Computed values

With r2SCAN+rVV10, we obtain for a nanosheet of zinc tungstate (ZnWO4) (C2/c) (layer count 3) a cleavage energy of 0.44 J/m2.